Within DFT-HSE06, AuGeBi (P3m1) is found to have a ΘD (elastic) of 124.0 K.